{"compound": "Ga₄As₃N", "space_group": "P4̄3m", "method": "PBE+D3", "remark": "doubtful", "mean density of states in a window of roughly ±0.4 eV centred on E_F [states/eV per atom]": 0.103}
{"compound": "Mo4GaSe4S4", "space_group": "Cm", "method": "DFT-PBE", "remark": "doubtful", "mean density of states in a window of roughly ±0.4 eV centred on E_F [states/eV per atom]": 0.333, "near-E_F spin polarization [%]": -14.20}
{"compound": "TaWSSe₃", "space_group": "P3m1", "system": "substitutional Bi impurity at the S site (Bi_S), 1-in-4 replacement", "method": "vdW-DF2", "mean density of states in a window of roughly ±0.4 eV centred on E_F [states/eV per atom]": 0.402}
{"compound": "ordered Si₁.₅Ge₀.₅C", "space_group": "I4̄m2", "system": "substitutional Ga impurity at the Si site (Ga_Si) (next to 4 C), 1-in-15 replacement", "method": "DFT (LDA)", "mean density of states in a window of roughly ±0.4 eV centred on E_F [states/eV per atom]": 0.177}